According to r2SCAN, tetragonal Pt$_{9}$CoSc$_{2}$ (P4/mmm) has a density of states at the Fermi level of 0.72 per eV per atom. At the r2SCAN level, ScPd6Ga (Cmmm) shows a Sc 3d contribution to N(E$_{F}$) in states per eV per Sc atom of 0.20, a Pd 4d contribution to N(E$_{F}$) in states per eV per Pd atom of 0.45, a Ga 4s contribution to N(E$_{F}$) in states per eV per Ga atom of 0.11 and a Ga 4p contribution to N(E$_{F}$) in states per eV per Ga atom of 0.11. At the r2SCAN+rVV10 shifted to the HSE06 gap level, triclinic C$_{12}$H$_{10}$ClFN$_{2}$O$_{2}$ (P$\bar{1}$) shows a n (λ = 589 nm, E at 55° to a) of 1.62, a n (λ = 589 nm, E at 39° to a) of 1.85 and a 589 nm refractive index for polarization 48° off the c-axis of 2.03. At the r2SCAN+U level, rhombohedral MnMgLi$_{2}$Br$_{6}$ (R3) shows a number of 3d electrons per manganese atom in filled states of 5.2, a mean energy of the filled manganese 3d states measured from the valence band edge of -3.04 eV, a number of 4p electrons per bromine atom in filled states of 5.7 and a mean energy of the filled bromine 4p states measured from the valence band edge of -1.62 eV. At the r2SCAN level, triclinic C$_{6}$H$_{12}$O$_{2}$N$_{2}$ (P$\bar{1}$) shows an E$_{g}$ (r2SCAN, no SOC) of 4.88 eV. According to r2SCAN, orthorhombic RuMn$_{2}$Ti$_{3}$Si$_{3}$ (Amm2) has a magnetization of 0.023 T and a spin polarization at the Fermi level of 3 %. At the r2SCAN level, tetragonal Au$_{2}$Pd$_{6}$Hf (P4$_{2}$/mnm) shows a plasma energy of 4.64 eV, a v$_{F}$,rms of 6.08 ×10⁵ m/s, a ρ·λ of 14.9 ×10⁻¹⁶ Ω m², a lowest Drude plasma frequency of 3.68 eV, a maximum plasma energy ħω_p of 5.06 eV and a product of resistivity and electron mean free path along the most favourable axis of 13.1 ×10⁻¹⁶ Ω m². At the r2SCAN level, tetragonal InCu$_{2}$Gd$_{2}$ (P4/mbm) shows a worst-axis ρ$_{0λ}$ of 30.1 ×10⁻¹⁶ Ω m² and a current spin polarization of -23 %.